First-principles data

Within r2SCAN meta-GGA, a Ga atom (with a share of the trapped electrons; neighbours O at 1.94, 1.94 and 2.02 Å; nearest metal Zn at 2.43 Å; 1.6 Å from the defect) at an O vacancy holding one H (charge -1; as H on metal; the missing O was bonded to 1 Ga and 2 Zn; nearest metals Zn at 1.5 Å, Ga at 1.6 Å, Zn at 1.9 Å, Ga at 3.2 Å and Zn at 3.2 Å) in non-crystalline Ga-Zn oxide of metal composition Ga:Zn = 1:2 (remark: a learned potential made the glass; metals trap two of the electrons, and in HSE06 such forms are almost never as stable as charge +1) is found to have a s-electron gain inside the atomic sphere vs. the same atom with no defect of 0.16.
A Ga atom (with a share of the trapped electrons; neighbours O at 1.89, 1.98 and 2.00 Å; nearest metal Zn at 2.54 Å; 2.34 Å from the defect) at interstitial H (charge -1; as a hydroxyl; nearest metals Zn at 2.3 Å, Ga at 2.3 Å, Ga at 2.4 Å, Ga at 2.7 Å and Ga at 3.0 Å) in non-crystalline Ga-Zn oxide of metal composition Ga:Zn = 5:1 was studied in r2SCAN meta-GGA (remark: a learned potential made the glass; metals trap two of the electrons; includes a lasting rearrangement of the glass), where its s-electron gain inside the atomic sphere vs. the same atom with no defect equals 0.17.
Within r2SCAN meta-GGA, a Ga atom (with a share of the trapped electrons; neighbours O at 1.85, 1.92 and 1.97 Å; nearest metal Ga at 2.37 Å; 1.68 Å from the defect) at an O vacancy (charge 0; the missing O was bonded to 3 Ga; nearest metals Ga at 1.6 Å, Ga at 1.7 Å, Zn at 3.4 Å, Zn at 3.4 Å and Ga at 3.5 Å) in amorphous Ga-Zn oxide (Ga:Zn = 2:1) (remark: a learned potential made the glass; includes a lasting rearrangement of the glass) is found to have a s-electron gain inside the atomic sphere vs. the same atom with no defect of 0.12.
A Ga atom (with a share of the trapped electrons; neighbours O at 1.87, 1.93 and 1.95 Å; nearest metal Ga at 2.49 Å; 1.63 Å from the defect) at an O vacancy (charge 0; the missing O was bonded to 2 Ga and 2 Zn; nearest metals Ga at 1.2 Å, Ga at 1.6 Å, Zn at 2.4 Å, Zn at 2.4 Å and Zn at 3.4 Å) in non-crystalline Ga-Zn oxide of metal composition Ga:Zn = 1:1 was studied in r2SCAN meta-GGA (remark: a learned potential made the glass), where its s-electron gain inside the atomic sphere vs. the same atom with no defect equals 0.09.
An In atom (with a share of the trapped electrons; neighbours O at 2.11, 2.23, 2.23, 2.28 and 2.42 Å; nearest metal In at 3.22 Å; 1.95 Å from the defect) at an O vacancy (charge 0; the missing O was bonded to 4 In; nearest metals In at 1.8 Å, In at 1.9 Å, In at 2.2 Å, In at 2.9 Å and In at 3.5 Å) in amorphous In2O3 was studied in r2SCAN meta-GGA (remark: a learned potential made the glass; it may ionize in a larger cell), where its s-electron gain inside the atomic sphere vs. the same atom with no defect equals 0.07.
An In atom (with a share of the trapped electrons; neighbours O at 2.09, 2.16, 2.25 and 2.28 Å; nearest metal In at 2.84 Å; 1.96 Å from the defect) at an O vacancy (charge 0; the missing O was bonded to 4 In; nearest metals In at 1.4 Å, In at 2.0 Å, In at 2.4 Å, In at 2.8 Å and Zn at 3.7 Å) in amorphous In-Zn oxide (In:Zn = 2:1) was studied in r2SCAN meta-GGA (remark: a learned potential made the glass), where its s-electron gain inside the atomic sphere vs. the same atom with no defect equals 0.10.
An In atom (with a share of the trapped electrons; neighbours O at 2.13, 2.18 and 2.29 Å; nearest metal Zn at 2.63 Å; 2.85 Å from the defect) at interstitial H (charge -1; as a hydroxyl; nearest metals Ga at 2.3 Å, Zn at 2.4 Å, In at 2.7 Å, Zn at 2.8 Å and In at 2.9 Å) in a-In–Ga–Zn–O with cation ratio In:Ga:Zn = 5:1:3 was studied in r2SCAN meta-GGA (remark: a learned potential made the glass; it may ionize in a larger cell; metals trap two of the electrons, and in HSE06 such forms are almost never as stable as charge +1; includes a lasting rearrangement of the glass), where its s-electron gain inside the atomic sphere vs. the same atom with no defect equals 0.21.
Within r2SCAN meta-GGA, a Zn atom (with a share of the trapped electrons; neighbours O at 1.93, 2.00 and 2.05 Å; nearest metal Zn at 2.43 Å; 4.16 Å from the defect) at interstitial H (charge -1; as a hydroxyl; nearest metals Zn at 2.4 Å, Zn at 2.4 Å, Zn at 2.5 Å, Zn at 2.6 Å and Zn at 2.6 Å) in non-crystalline In-Zn oxide of metal composition In:Zn = 1:5 (remark: a learned potential made the glass; it may ionize in a larger cell; metals trap two of the electrons, and in HSE06 such forms are almost never as stable as charge +1; includes a lasting rearrangement of the glass) is found to have a s-electron gain inside the atomic sphere vs. the same atom with no defect of 0.09.
An In atom (with a share of the trapped electrons; neighbours O at 2.14, 2.25, 2.26 and 2.27 Å; nearest metal In at 3.03 Å; 3.35 Å from the defect) at interstitial H (charge -1; as a hydroxyl; nearest metals Zn at 2.5 Å, In at 2.6 Å, In at 2.6 Å, In at 2.7 Å and In at 3.1 Å) in non-crystalline In-Zn oxide of metal composition In:Zn = 5:1 was studied in r2SCAN meta-GGA (remark: a learned potential made the glass; it may ionize in a larger cell; metals trap two of the electrons, and in HSE06 such forms are almost never as stable as charge +1; includes a lasting rearrangement of the glass), where its s-electron gain inside the atomic sphere vs. the same atom with no defect equals 0.12.
Within r2SCAN meta-GGA, an In atom (with a share of the trapped electrons; neighbours O at 2.11, 2.14, 2.28, 2.29 and 2.47 Å; nearest metal Ga at 2.69 Å; 2.0 Å from the defect) at an O vacancy holding one H (charge -1; as H on metal; the missing O was bonded to 3 In and 1 Ga; nearest metals Ga at 1.7 Å, In at 2.0 Å, In at 2.4 Å, In at 2.7 Å and In at 2.9 Å) in amorphous In-Ga oxide (In:Ga = 1:1) (remark: a learned potential made the glass; the structure isn't a minimum in HSE06; it may ionize in a larger cell; metals trap two of the electrons, and in HSE06 such forms are almost never as stable as charge +1) is found to have a s-electron gain inside the atomic sphere vs. the same atom with no defect of 0.09.
An In atom (with a share of the trapped electrons; neighbours O at 2.19, 2.23, 2.28, 2.35 and 2.39 Å; nearest metal Zn at 2.67 Å; 1.93 Å from the defect) at an O vacancy holding one H (charge -1; as H on metal; the missing O was bonded to 2 In and 2 Zn; nearest metals Zn at 1.9 Å, In at 1.9 Å, Zn at 2.1 Å, In at 2.4 Å and Zn at 2.7 Å) in amorphous In-Zn oxide (In:Zn = 1:3) was studied in r2SCAN meta-GGA (remark: a learned potential made the glass; it may ionize in a larger cell; metals trap two of the electrons, and in HSE06 such forms are almost never as stable as charge +1), where its s-electron gain inside the atomic sphere vs. the same atom with no defect equals 0.12.
A Ga atom (with a share of the trapped electrons; neighbours O at 1.86, 1.90 and 1.93 Å; nearest metal In at 2.69 Å; 4.2 Å from the defect) at an O vacancy holding one H (charge -1; as H on metal; the missing O was bonded to 1 In, 1 Ga and 2 Zn; nearest metals Zn at 1.8 Å, Zn at 1.9 Å, Ga at 2.1 Å, In at 2.4 Å and In at 3.4 Å) in a-In–Ga–Zn–O with cation ratio In:Ga:Zn = 2:3:1 was studied in r2SCAN meta-GGA (remark: a learned potential made the glass; metals trap two of the electrons, and in HSE06 such forms are almost never as stable as charge +1), where its s-electron gain inside the atomic sphere vs. the same atom with no defect equals 0.11.